GGA-PBE gives MoWN2 (P63/mmc, #194) an a-axis lattice constant of 2.854 Å and a c-axis length of 11.53 Å.